DFT results

compound & case & theory & remark & result \\
\hline
MgSiO₃ in non-crystalline form & one triplet O2 molecule & rev-vdW-DF2 on r2SCAN+rVV10 geometries & not checked against measurements; a learned potential made the glass; the search can miss sites where the gas takes an electron or reacts & incorporation energy at the lowest-energy site (relative to the isolated gas species, negative if bound, median of 5 supercells) 0.24 eV \\
Y₂Si₂O₇ in non-crystalline form & one H2O molecule & PBE0-D3(BJ) on r2SCAN+rVV10 geometries & not checked against measurements; a learned potential made the glass; for the intact gas, which may also react with the glass & incorporation energy at the lowest-energy site (relative to the isolated gas species, negative if bound, median of 5 supercells) -1.12 eV \\
WO₃ in non-crystalline form & one He atom & PBE0-D3(BJ) on r2SCAN+rVV10 geometries & not checked against measurements; a learned potential made the glass; its cells are open ones, with large voids; in some cells counted from a lower form of the glass & incorporation energy at the lowest-energy site (relative to the isolated gas species, negative if bound, median of 3 supercells) -0.04 eV \\
MgAl₂O₄ in non-crystalline form & one H2 molecule & r2SCAN on r2SCAN+rVV10 geometries & not checked against measurements; a learned potential made the glass & incorporation energy at the lowest-energy site (relative to the isolated gas species, negative if bound, median of 5 supercells) 0.24 eV \\